First-principles data

We ran HSE06 on r2SCAN+rVV10 geometries on Nb-doped 2H-MoSe$_{2}$ (P63/mmc, 12.5% of Mo sites substituted, 2.0×10²¹ cm⁻³) (bulk layered crystal, periodic array of neutral dopants, at the undoped r2SCAN+rVV10 lattice, no spin-orbit coupling) (remark: not checked against measurements) and found that its doping-induced energy shift of the lowest sublevel of the split minority-spin conduction band minimum is 0.086 eV, its minority-spin CB edge spectral weight in the lowest split component is 82 %, its dopant-induced shift ΔE of the second-lowest sublevel of the minority-spin conduction-band edge is 0.211 eV and its host CBM character of the second-lowest CBM-derived minority-spin level is 12 %. When ZrAuGa (#187) (r2SCAN structure) is calculated with LAK, the (ρ₀λ)_a, constant mean free path is 45.8 ×10⁻¹⁶ Ω m², the ρ₀λ product along c (constant mean free path approximation) is 39.7 ×10⁻¹⁶ Ω m² and the resistivity scaling figure of merit ρλ (constant-λ approximation, from orientation-averaged σ) is 43.6 ×10⁻¹⁶ Ω m². When W(CH$_{2}$)(a) → W(a) + CH$_{2}$(a) on the (110) face of tungsten is calculated with rev-vdW-DF2 (remark: this method missed its lab check), the activation energy (E$_{a}$) relative to the adsorbed reactant state is 0.22 eV. We ran DFT-PBEsol on palladium replacing cobalt (Pd$_{\mathrm{Co}}$) in fluorite-type CoSi$_{2}$ (remark: not checked against measurements) and found that its principal value of the isotropic elastic dipole tensor, P (positive = expansive) is 9.9 eV. We ran DFT-r2SCAN on w-GaN with Mg at 12.5% of the metal sites and charge-balancing vacancies at 4.17% of the N sites (stress-free, one quasi-random Ga42Mg6N46 cell, uniform polarization reversal through the layered hexagonal structure) (remark: the same calculation in r2SCAN+rVV10 missed its lab check; real films switch at far lower fields) and found that its intrinsic coercive field from the maximum slope of the switching path, forward is 36.4 MV/cm and its intrinsic switching field from the maximum slope of the energy path, backward is 37.1 MV/cm. We ran LAK on r2SCAN geometries on an O atom (bonded to 3 In and 1 Ga; to 3 In without the defect; 3.38 Å from the defect) at an O vacancy (charge +2; the missing O was bonded to 3 In and 1 Ga; nearest metals Ga at 1.9 Å, In at 2.3 Å, In at 2.5 Å, In at 2.5 Å and In at 3.4 Å) in amorphous In-Ga oxide (In:Ga = 3:1) (remark: such values missed their lab check; a learned potential made the glass; includes a lasting rearrangement of the glass) and found that its ¹⁷O NMR quadrupolar coupling parameter C_Q is -1.91 MHz. We ran scalar-relativistic PBE0 on an isolated pair of neutral La and Hf atoms (lowest electronic state found, relative to the separate atoms) (remark: not checked against measurements) and found that its pair potential V(r) at r = 0.4 Å is 8568.9 eV, its pair potential V(r) at r = 0.45 Å is 5902.7 eV, its pair potential V(r) at r = 0.5 Å is 4208.0 eV, its pair potential V(r) at r = 0.6 Å is 2289.4 eV, its pair potential V(r) at r = 0.7 Å is 1302.5 eV and its pair potential V(r) at r = 0.8 Å is 771.1 eV. When the gas-phase dissociation TiCp(NMe2)⁻ → Ti(NMe2)⁻ + Cp is calculated with ωB97M-V//ωB97X-D3(BJ) (remark: not checked against measurements; a ground state's spin is unsure; more diffuse functions might bind the anion more), the dissociation energy (T = 0 K) is 3.62 eV. When the surface step cyclo[CH(SiI$_{3}$)CHCHCHCH]* → (Cp)* + SiI$_{3}$* on the Ru/Si-terminated CsCl-type RuSi(110) surface is calculated with harmonic transition-state theory on RPBE//rev-vdW-DF2, the log10 of the forward rate coefficient in s⁻¹ at 200 °C is -0.1, the log10 of the forward rate coefficient in s⁻¹ at 300 °C is 2.4, the log10 of the forward rate coefficient in s⁻¹ at 400 °C is 4.1, the log10 of the reverse rate coefficient in s⁻¹ per surface site at 300 °C, for unit coverages of the reacting species is -5.9 and the common logarithm of the reaction probability per molecule striking the surface from the gas at 300 °C is -18.5. We ran DFT-r2SCAN on the 11 O atoms (those within 4 Å of the defect) at an O vacancy (charge 0; the missing O was bonded to 2 Ga and 1 Zn; nearest metals Ga at 1.4 Å, Ga at 1.6 Å, Zn at 1.7 Å, Ga at 3.1 Å and Ga at 3.5 Å) in amorphous phase of In-Ga-Zn-O with 1:1:4 cation stoichiometry (remark: not checked against measurements; a learned potential made the glass) and found that its mean O 1s ΔBE (initial state, same atoms, defective minus defect-free) is 0.04 eV. We ran DD-PBE0 on vacant O site in amorphous Ga–Zn oxide (Ga:Zn = 1:1) (remark: a learned potential made the glass; not checked against measurements; in r2SCAN it would probably ionise first at most sites; a larger cell would probably lower r2SCAN's barrier at some sites) and found that its σ$_{sites}$ of the minimum single-hop vacancy hopping barrier, q = 0 is 0.55 eV. When the gas-phase reaction Si(CH3)3(N(C(CH3)(NCH(CH3)2))(CH(CH3)2)) → Si(CH3)3(N(C(CH3)(NCHCH3))(CH(CH3)2)) + CH3 is calculated with ωB97M-V//PBE0-D3(BJ) (remark: not checked against measurements), the heat of reaction, ΔH, at 298 K is 312.8 kJ mol⁻¹. When the dissociation of adsorbed CH$_{3}$C(O)$_{2}$CHC(CH$_{3}$)O into adsorbed acetylacetonate and adsorbed O on Rh(111) (acac: acetylacetonate) is calculated with r2SCAN+rVV10//rev-vdW-DF2 (remark: the same calculation in rev-vdW-DF2 missed its lab check; the slab's lower magnetic state isn't used), the activation energy (E$_{a}$) relative to the adsorbed reactant state is 0.10 eV. When an In atom (bonded to 5 O; 2.61 Å from the defect) at an O vacancy (charge +2; the missing O was bonded to 3 In; nearest metals In at 2.2 Å, In at 2.4 Å, In at 2.6 Å, In at 3.2 Å and In at 3.6 Å) in amorphous In$_{2}$O$_{3}$ is calculated with LAK on r2SCAN geometries (remark: such values missed their lab check, which had only other elements; a learned potential made the glass), the nuclear quadrupole interaction constant C_Q(¹¹⁵In) is 355 MHz. We ran PBEsol ΔSCF on r2SCAN geometries on a vacancy–vacancy defect pair (V$_{\mathrm{O}}$–V$_{\mathrm{Hf}}$) in HfZrO$_{4}$ (#7) (polar orthorhombic phase, Hf and Zr in alternate (001) planes, charge -2, on the O site with 2 Hf at 2.04 to 2.13 Å and 1 Zr at 2.17 Å, atom: O with 2 Zr at 2.04 to 2.15 Å and 1 Hf at 2.06 Å, 2.4 Å from the defect) (remark: such values missed their lab check) and found that its oxygen 1s core-electron binding energy minus its value at the same site in the defect-free lattice is -1.03 eV and its O 1s binding energy minus its site-averaged value in the defect-free lattice is -0.80 eV. We ran ωB97X-D3(BJ) on gaseous SnMe3(NCO)⁺ (doublet, cation of: (isocyanato)trimethyltin) and found that its center-to-ligand d$_{min}$(Sn–C) is 2.093 angstrom, its longest centre–ligand distance r$_{max}$(Sn–C) is 2.476 angstrom, its internuclear separation R(Sn–N) is 1.970 angstrom, its smallest angle between two Sn–C bonds at the same Sn atom is 98 °, its largest C–Sn–C bond angle is 133 ° and its minimum C-Sn-N angle is 94 °. When wurtzite Al0.67Sc0.33N with B on 8.33% of the cation sites ((0001) film at -1% biaxial strain, one quasi-random Al28Sc16B4N48 cell, uniform polarization reversal through the layered hexagonal structure) is calculated with DFT-r2SCAN, the P$_{sp}$ (half the switching charge along c) is 105.9 μC/cm². We ran DFT-r2SCAN on Ta (Im-3m) (in biaxial tension in (111), equal strains in the plane, free along its normal) (remark: past the first instability in r2SCAN) and found that its minimum phonon frequency over q-points commensurate with a small supercell at a biaxial strain of 8% (excluding acoustic modes at Γ, imaginary given as negative) is -1.29 THz, its minimum phonon frequency over q-points commensurate with a small supercell at a biaxial strain of 12% (excluding acoustic modes at Γ, imaginary given as negative) is -2.30 THz and its minimum phonon frequency over q-points commensurate with a small supercell at a biaxial strain of 20% (excluding acoustic modes at Γ, imaginary given as negative) is -2.49 THz. We ran rev-vdW-DF2//r2SCAN+rVV10 on the reaction O-SiMe3* + OH → O-SiMe2(OH)* + Me (ligand's substitution by a radical; following O-H* + SiMe3(NMe2) → O-SiMe3* + HNMe2; the grafted Si is bonded to one O of the surface) on α-cristobalite SiO$_{2}$(101) with single silanols (one OH per surface Si) at 4.9 per nm² (1.63 nm² cell) (remark: not checked against measurements) and found that its precursor-state adsorption energy before reaction (negative = bound) is -0.23 eV and its energy of the separated products relative to the separated reactants, at the best site found is -2.09 eV. When a C atom (in C3H9Si; bonded to 3 H and Si; one of 3 alike) of reacted SiMe3(NMe2) (split into C3H9Si (on N) and C2H6N (on Ta)) on structurally distorted (100)-oriented cubic TaN with a bare surface (coverage 0.65 per nm²) is calculated with r2SCAN on r2SCAN+rVV10 geometries (remark: the thin slab distorts; the surface is metastable, as it has a lower form; other products may be lower), the ground-state q$_{Bader}$(C) is -0.74 e, the Q$_{Bader}$ of C (final state, incl. core-hole charge) is -1.43 e, the core-hole-induced increase in the adsorbate's Bader electron count (overestimates CT) is 0.42 and the initial-state C 1s CLS range over like atoms (max − min) is 0.15 eV. When C on N's site next to a vacancy of N in wurtzite AlN (P63mc) (in its lowest form at each charge) is calculated with DFT-HSE06 (remark: its two charges lie on unlike sites or axes; not checked against measurements), the trap level E$_{t}$ − E$_{v}$ (+2/+1) is 1.38 eV, the pressure coefficient of ε(+2/+1) − E$_{V}$ is -34 meV/GPa and the pressure dependence of the (+2/+1) level depth below E$_{C}$, d(E$_{C}$ − E$_{T}$)/dP is 78 meV/GPa. We ran DFT (LDA) on perovskite CaTiO3 with 5 Zr for Ti in 8 formula units (one quasi-random cell, stress-free, space group P1, pseudocubic axes a ≤ b ≤ c) (remark: not checked against measurements; the cell is polar, so this may be a frozen ferroelectric's response; includes local shifts around the defects) and found that its polarization P from ionic displacements and formal charges is 5.2 μC/cm². We ran LDA + Landauer transport on cobalt at the Σ5 [001](210) symmetrical tilt grain boundary in fcc iridium (substituting for Ir, 3.03 solute atoms per nm²) (remark: the same calculation in r2SCAN missed its lab check on pure metals' clean boundaries; what a magnetic solute adds depends strongly on the functional; may not be converged) and found that its spin-up channel area-specific resistance is 1.13 fΩ m² and its spin-down channel area-specific resistance is 0.994 fΩ m². When the NO adlayer on the Si-terminated Mo$_{5}$Si$_{3}$(110) surface (1.01 nm² cell) is calculated with harmonic free energies on rev-vdW-DF2 (remark: not checked against measurements; rough, and ignores reactions; a lower bound, as no denser layer was counted), the equilibrium areal density of the adsorbate at 200 °C and a NO pressure of 10 Pa is 10.9 per nm² and the equilibrium areal density of the adsorbate at 300 °C and a NO pressure of 10 Pa is 9.9 per nm². When an isolated Cu adatom at an Ru-alloyed B-type step edge on Cu(111) (Ru in alternate edge sites) is calculated with transition-state theory on RPBE with PBEsol's prefactor (remark: the same calculation in r2SCAN+rVV10 missed its lab check on barriers; the added element's arrangement is assumed; the prefactor is assumed, and may be tenfold off; only a scale, as the barrier is under 3 kT), the exchange rate per path for step descent at 100 °C is 9.4e+10 s⁻¹, the exchange rate per path for step descent at 250 °C is 2.2e+11 s⁻¹ and the exchange rate per path for step descent at 400 °C is 3.6e+11 s⁻¹. When Al(CH$_{2}$CHCH$_{2}$)(C$_{2}$H$_{5}$)* → Al(C$_{2}$H$_{5}$)* + CH$_{2}$CHCH$_{2}$* on Al/Co-terminated CoAl(110) is calculated with rev-vdW-DF2 (remark: this method puts whole depositions too far uphill), the ΔE of reaction with adsorbates at infinite separation is -0.24 eV. When a vacancy–tungsten defect pair (V$_{\mathrm{Ga}}$–W$_{\mathrm{In}}$) in InGaZnO$_{4}$ (#10) (Ga and Zn ordered in rows, charge +1, spin 1/2, on the In site with 6 O at a mean 2.19 Å, about C1 symmetry, nucleus: O with 2 Ga at 1.88 to 1.91 Å and 1 Zn at 2.00 Å, 2.59 Å from the atom with the most spin) is calculated with DFT-HSE06 (remark: not fully relaxed), the isotropic ¹⁷O HFCC is -7.08 MHz, the ¹⁷O anisotropic HFCC A$_{aniso}$ (A∥ = A$_{iso}$ + 2A_aniso) is -6.80 MHz, the eQV_zz/h at the ¹⁷O nucleus is 4.98 MHz, the quadrupolar asymmetry parameter η$_{Q}$ is 0.58, the net unpaired spin inside the atomic Voronoi polyhedron is 0.034 electrons and the s-projected spin magnetization within the atom's PAW sphere is 0.001 electrons. When the aqueous oxidation of the Ge-H bond of GeH(SiH3)F-H (a cluster model of SiGe) by HO2⁻ (3 further explicit waters, etchant at 1 mol/L, multistep oxidation) is calculated with LC-ωPBE-D3(BJ)/SMD//B3LYP-D4 (remark: this method missed its lab check; no saddle was found, so a constrained structure stands in for it), the Gibbs free energy of the first transition state (Ge-O bond formation) relative to the separated reactants at 25 °C is 17.1 kJ mol⁻¹. We ran DFT-HSE06 on strontium replacing hafnium (Sr$_{\mathrm{Hf}}$) in m-HfO$_{2}$ (net spin 2 μB at charge +2 and 1 μB at charge +1, in a metastable form at charge +1) (remark: from an extrapolated curve; such values missed their lab check) and found that its reorganization energy in charge state +2, from the optimized geometry of charge state +1 is 1.09 eV and its HR factor, q = +2, starting at the q = +1 geometry is 30. We ran r2SCAN-D4//ωB97X-D3(BJ) on the reactant complex of the gas-phase reaction HfCp2Cl2 + HOSiH2OSiH2OH → Hf(OSiH2OSiH2OH)Cp2Cl + HCl (singlet; second reactant: a molecular model of a pair of neighbouring silanols; surface modeled: silica) (remark: not checked against measurements) and found that its relative enthalpy at 298 K (vs. separated reactants) is -45.7 kJ mol⁻¹. When an O atom (bonded to 1 In and 2 Ga; 2.82 Å from the defect) at interstitial H (charge +1; as a hydroxyl; nearest metals Zn at 2.4 Å, In at 2.6 Å, In at 2.6 Å, Ga at 2.9 Å and Ga at 3.0 Å) in amorphous phase of In-Ga-Zn-O with 1:2:1 cation stoichiometry is calculated with LAK on r2SCAN geometries (remark: such values missed their lab check; a learned potential made the glass), the ¹⁷O NMR quadrupolar coupling parameter C_Q is 5.22 MHz. We ran RPBE + transition-state theory with r2SCAN vibrations on silicon-on-scandium-site plus scandium monovacancy pair in ScSi (#63) (remark: the same calculation in r2SCAN missed its lab check on diffusion in compounds; its lowest form is 2 × Sc vacancy plus Si interstitial; a lower path may exist) and found that its log₁₀ of the defect's own diffusivity parallel to b (cm²/s, not multiplied by defect concentration) at 300 °C is -18.0.